Computed values

Within PBEsol, Sc3InN4 in I4/mmm is found to have an atomic volume of 11.6 Å³ per atom.